Computed values

Compound, Symmetry, System, Method, Remark, Maximum atom-resolved spin moment [μ_B]
Rb4CuPBr3, P-6m2, at 2 GPa, HSE06, "doubtful: the k-mesh, or the interpolation on it, may be too coarse", 0.000